- MgO$_3$Ti (No. 2): DFT (r2SCAN) energy above hull 134 meV/atom, cohesive energy 6.09 eV/atom, density 2.81 g/cm³; vs lab value: MgO3Ti (R-3): density 3.85 g/cm³
- AsCdCs (No. 129): r2SCAN+rVV10 shifted to the HSE06 gap computed onset above band gap 0.56 eV, onset of direct absorption at 10 per μm 2.44 eV, direct absorption at 589 nm 7.5 per μm, efficiency of an ideal solar cell 0.5 μm thick by direct absorption 16.5 %
- V2GaSn2 (Cmce): DFT (r2SCAN) computed band gap with spin-orbit coupling 0.00 eV
- IrNi$_2$Rh (No. 8): DFT (r2SCAN) states at Fermi level with spin-orbit coupling 1.31 per eV per atom, cohesive energy with spin-orbit coupling 5.18 eV/atom
- Ag$_2$FePd$_4$ (No. 166): DFT (r2SCAN) elastic constant (C11) 234 GPa, elastic constant (C12) 111 GPa, elastic constant (C13) 107 GPa, elastic constant (C33) 258 GPa, elastic constant (C44) 43.5 GPa, elastic constant (C14) 21.5 GPa
- F$_6$LuNa$_2$ (No. 1): hybrid DFT (HSE06) sizes of the largest moments within atomic spheres (F) 0.51 μB
- NASICON-type O$_{24}$P$_6$PbZr$_4$: DFT (r2SCAN) nearest neighbours (P–O) 1.52 Å, nearest neighbours (Zr–O) 2.02 Å, nearest neighbours (Pb–O) 2.62 Å
- Sc3Co8Sn (P3m1): DFT (r2SCAN) states at the Fermi level 0.74 per eV per atom
- C$_2$EuO$_6$Rb$_2$ (No. 166): DFT (r2SCAN) energy of formation -2.11 eV/atom
- MnPd4In3 (P4/mmm): DFT (r2SCAN) resistivity times mean free path along worst axis 10.1 ×10⁻¹⁶ Ω m², spin polarisation of current 11 %
- Ge2Se3 (R-3m): r2SCAN+rVV10 unscreened plasma energy of free electrons 3.82 eV, least unscreened plasma energy over polarisations 2.77 eV, lowest plasmon 1.36 eV, width of clear window above plasmon 0.00 eV, sunlight absorbed by an opaque piece 56 %, daylight through a 10 nm film 35 %
- Hf2ZrFe4Si4 (Immm): DFT (r2SCAN) elastic constant (C44) 104 GPa, elastic constant (C55) 117 GPa, elastic constant (C66) 132 GPa